Within r²SCAN+U+rVV10, K2EuCuCl6 (space group P-1) is found to have a mean atomic volume of 26.4 A^3/atom.